Computed values

r2SCAN+rVV10 run on clean Si(001)-2×1, reaction GeH3SiH3(g) → GeH3* + SiH3* (dissociative adsorption; the two halves go to opposite ends of two neighbouring dimers) at whichever two nearby dimer atoms give the lowest path (bare Si and bare Si), 2.36 nm² cell (remark: other bonds change too) finished: R(Ge-Si) in the transition-state geometry, new bond = 4.56 Å, d(Si–Si) at the TS (bond formed) = 2.54 Å, TS bond length of the Ge–Si bond that is cleaved = 2.51 Å, lower bound on the magnitude of the imaginary frequency at the transition state = 222 cm-1